Computed values

We ran scalar-relativistic LDA on the B–Fe pair (neutral atoms, isolated) (lowest-lying state found, unrestricted orbitals) (remark: unlike r2SCAN's) and found that its net number of unpaired spins (1.4 Å apart) is 1.
We ran scalar-relativistic r2SCAN on the H–Ge pair (neutral atoms, isolated) (lowest-lying state found, unrestricted orbitals) and found that its net number of unpaired spins (0.05 Å apart) is 3, its net number of unpaired spins (0.07 Å apart) is 3, its net number of unpaired spins (0.1 Å apart) is 3, its net number of unpaired spins (0.125 Å apart) is 3, its net number of unpaired spins (0.15 Å apart) is 3 and its net number of unpaired spins (0.2 Å apart) is 3.
We ran scalar-relativistic ωB97M-V on the Rb–Xe pair (neutral atoms, isolated) (lowest-lying state found, unrestricted orbitals) (remark: unlike r2SCAN's) and found that its net number of unpaired spins (0.5 Å apart) is 3 and its net number of unpaired spins (1.1 Å apart) is 1.
When the Be–Zr pair (neutral atoms, isolated) (lowest-lying state found, unrestricted orbitals) is calculated with scalar-relativistic r2SCAN, the net number of unpaired spins (0.1 Å apart) is 4, the net number of unpaired spins (0.125 Å apart) is 2, the net number of unpaired spins (0.15 Å apart) is 2, the net number of unpaired spins (0.25 Å apart) is 2, the net number of unpaired spins (0.3 Å apart) is 2 and the net number of unpaired spins (0.35 Å apart) is 2.
When the Sc–Zr pair (neutral atoms, isolated) (lowest-lying state found, unrestricted orbitals) is calculated with scalar-relativistic ωB97M-V (remark: unlike r2SCAN's), the net number of unpaired spins (1.4 Å apart) is 1 and the net number of unpaired spins (2.2 Å apart) is 1.
When the Ti–Sr pair (neutral atoms, isolated) (lowest-lying state found, unrestricted orbitals) is calculated with scalar-relativistic r2SCAN, the net number of unpaired spins (0.25 Å apart) is 0.00, the net number of unpaired spins (0.3 Å apart) is 4, the net number of unpaired spins (0.35 Å apart) is 2, the net number of unpaired spins (0.4 Å apart) is 2, the net number of unpaired spins (0.45 Å apart) is 2 and the net number of unpaired spins (0.5 Å apart) is 2.
We ran scalar-relativistic ωB97M-V on an isolated pair of neutral B atoms (lowest electronic state found, spin-unrestricted) (remark: unlike r2SCAN's) and found that its net number of unpaired spins (1 Å apart) is 0.00.
We ran scalar-relativistic r2SCAN on an isolated pair of neutral Ag and Cd atoms (lowest electronic state found, spin-unrestricted) and found that its net number of unpaired spins (0.8 Å apart) is 1, its net number of unpaired spins (0.9 Å apart) is 3, its net number of unpaired spins (1 Å apart) is 3, its net number of unpaired spins (1.1 Å apart) is 3, its net number of unpaired spins (1.2 Å apart) is 3 and its net number of unpaired spins (1.3 Å apart) is 1.